Calculated properties

CsZnInCl6 (space group No. 149); DFT (PBEsol); lowest ω_opt(Γ) (< 0 if imaginary) 45.67 cm-1